Compound & Case & Functional & Ge–Ge(leaving group) distance [Å] & new Ge–F bond length [Å] & ∠(new ligand–central atom–leaving group) [deg] \\
\hline
intermediate in the aqueous cleavage of the Ge-Ge bond of Ge(GeH3)(OH)2-GeH3 (a cluster model of germanium) by HF & 2 further explicit waters, etchant at 1 mol/L, direct path with no adduct; at this point: with the bond broken and a new group on the center & B3LYP-D4/C-PCM & 4.205 & 1.787 & 158 \\